## bare rutile TiO2(110), ordered monolayer of the carboxylic acid C8H8O2 (R-COOH → RCOO* + H*, R = benzyl, H* on a surface anion), 2.61 molecules per nm², 1 per cell
optB88-vdW on rev-vdW-DF2 geometries results
remark: not checked against measurements; sensitive to the slab's thickness
reaction energy per molecule (from the uncoated surface and the gas, negative if favourable): -2.47 eV

## clean Al(111) single-crystal surface, ordered monolayer of the thiol C4H10S (R-SH → RS* + ½ H2, R = butyl), 3.63 molecules per nm², 1 per cell
optB88-vdW on rev-vdW-DF2 geometries results
remark: not checked against measurements; a thicker slab binds a little more weakly
reaction energy per molecule (from the uncoated surface and the gas, negative if favourable): -1.64 eV

## clean Re(0001) single-crystal surface, ordered monolayer of the carboxylic acid C19H38O2 (R-COOH → RCOO* + ½ H2, R = octadecyl), 5.08 molecules per nm², 1 per cell
BEEF-vdW on rev-vdW-DF2 geometries results
remark: not checked against measurements
reaction energy per molecule (from the uncoated surface and the gas, negative if favourable): -2.06 eV
work function of the uncoated surface: 5.23 eV

## clean MgO(100) surface, ordered monolayer of the carboxylic acid C7H6O2 (R-COOH → RCOO* + H*, R = phenyl, H* on a surface anion), 3.25 molecules per nm², 2 per cell
optB88-vdW on rev-vdW-DF2 geometries results
remark: not checked against measurements
reaction energy per molecule (from the uncoated surface and the gas, negative if favourable): -1.92 eV

## clean Cu(100) single-crystal surface, ordered monolayer of the alcohol C8H18O (R-OH → RO* + ½ H2, R = octyl), 3.94 molecules per nm², 1 per cell
optB88-vdW on rev-vdW-DF2 geometries results
remark: not checked against measurements
reaction energy per molecule (from the uncoated surface and the gas, negative if favourable): -1.30 eV

## adsorbate-free hexagonal-phase La$_2$O$_3$(0001), ordered monolayer of the thiol C8H18S (R-SH → RS* + H*, R = octyl, H* on a surface anion), 2.99 molecules per nm², 2 per cell
rev-vdW-DF2 results
remark: not checked against measurements; includes a rearrangement of the surface
reaction energy per molecule (from the uncoated surface and the gas, negative if favourable): -1.60 eV
reaction energy per area (from the uncoated surface and the gas, negative if favourable): -4.8 eV/nm²

## clean rutile SnO$_2$(110), ordered monolayer of the carboxylic acid C12H24O3 (R-COOH → RCOO* + H*, R = 11-hydroxyundecyl, H* on a surface anion), 4.66 molecules per nm², 2 per cell
r²SCAN+rVV10 on rev-vdW-DF2 geometries results
remark: not checked against measurements; sensitive to the slab's thickness; not every molecule is bonded to the surface; protons moved, so the layer isn't quite the equation's product
reaction energy per molecule (from the uncoated surface and the gas, negative if favourable): -3.06 eV

## ZrO$_2$(001) (monoclinic, clean surface), ordered monolayer of the phosphonic acid C18H39O3P (R-PO(OH)2 → RPO3H* + H*, R = octadecyl, H* on a surface anion), 2.48 molecules per nm², 2 per cell
rev-vdW-DF2 results
remark: not checked against measurements; the surface may rebuild to a lower form; protons moved, so the layer isn't quite the equation's product; includes a rearrangement of the surface
reaction energy per molecule (from the uncoated surface and the gas, negative if favourable): -4.90 eV
reaction energy per area (from the uncoated surface and the gas, negative if favourable): -12.2 eV/nm²

## bare Ag(111), ordered monolayer of the carboxylic acid C8H8O2 (R-COOH → RCOO* + ½ H2, R = benzyl), 3.97 molecules per nm², 2 per cell
rev-vdW-DF2 results
remark: not checked against measurements
reaction energy per molecule (from the uncoated surface and the gas, negative if favourable): -0.66 eV
reaction energy per area (from the uncoated surface and the gas, negative if favourable): -2.6 eV/nm²
work function of the uncoated surface: 4.78 eV

## 4H-SiC(0001), with one OH on each top Si atom, ordered monolayer of the silanetriol C12H25F3O3Si (O-H* + R-Si(OH)3 → O-Si(OH)2R* + H2O, R = 12,12,12-trifluorododecyl), 4.07 molecules per nm², 1 per cell
BEEF-vdW on rev-vdW-DF2 geometries results
remark: not checked against measurements; on the hexagonally stacked one of this polytype's two terraces; the silanes aren't cross-linked
reaction energy per molecule (from the uncoated surface and the gas, negative if favourable): -0.76 eV

## clean Ta(110) single-crystal surface, ordered monolayer of the phosphonic acid C6H7O3P (R-PO(OH)2 → RPO3H* + ½ H2, R = phenyl), 3.72 molecules per nm², 2 per cell
BEEF-vdW on rev-vdW-DF2 geometries results
remark: not checked against measurements; a ring has leant over, and binds through its carbons
reaction energy per molecule (from the uncoated surface and the gas, negative if favourable): -3.15 eV

## clean Rh(111) single-crystal surface, ordered monolayer of the phosphonic acid C12H27O3P (R-PO(OH)2 → RPO3* + H2, R = dodecyl), 4.6 molecules per nm², 2 per cell
BEEF-vdW on rev-vdW-DF2 geometries results
remark: not checked against measurements
reaction energy per molecule (from the uncoated surface and the gas, negative if favourable): -0.85 eV
work function of the uncoated surface: 5.36 eV

## bare θ-TaN(0001), ending in Ta, ordered monolayer of the amine C6H7N (R-NH2 → RNH2*, R = phenyl), 3.36 molecules per nm², 1 per cell
optB88-vdW on rev-vdW-DF2 geometries results
remark: not checked against measurements; the uncoated surface has a lower, rebuilt form; a ring has leant over, and binds through its carbons
reaction energy per molecule (from the uncoated surface and the gas, negative if favourable): -2.78 eV

## bare Pd(111), ordered monolayer of the carboxylic acid C11H5F17O2 (R-COOH → RCOO* + ½ H2, R = 1H,1H,2H,2H-perfluorodecyl), 3.05 molecules per nm², 1 per cell
BEEF-vdW on rev-vdW-DF2 geometries results
remark: not checked against measurements; r2SCAN+rVV10's magnetism here may be an artefact
reaction energy per molecule (from the uncoated surface and the gas, negative if favourable): -0.73 eV
work function of the uncoated surface: 5.48 eV

## clean Ni(111) single-crystal surface, ordered monolayer of the phosphonic acid C12H24F3O3P (R-PO(OH)2 → RPO3H* + ½ H2, R = 12,12,12-trifluorododecyl), 3.21 molecules per nm², 1 per cell
r²SCAN+rVV10 on rev-vdW-DF2 geometries results
remark: not checked against measurements
reaction energy per molecule (from the uncoated surface and the gas, negative if favourable): -2.82 eV
work function of the uncoated surface: 5.02 eV

## Ge(100)-(2×1):H with one H per dimer Ge, ordered monolayer of the alkene C9H10 (Ge-H* + R-CH=CH2 → Ge-CH2CH2R*, R = benzyl), 3.13 molecules per nm², 2 per cell
optB88-vdW on rev-vdW-DF2 geometries results
remark: not checked against measurements
reaction energy per molecule (from the uncoated surface and the gas, negative if favourable): -1.90 eV